DFT results

1. β-V2BaP4O14, F_{O} (site 5 of 7), 1 in 28: DFT (PBEsol) a-axis length 6.227 Å, unit-cell parameter b 6.276 Å, lattice parameter c 7.924 Å, average distance from the dopant site to its nearest neighbor 1.621 Å, lattice volume change on a per-atom basis 1.575 %
2. NaH3ZnO3 [P42bc], (100) surface, 10.7 Å film: HSEsol electron affinity 2.27 eV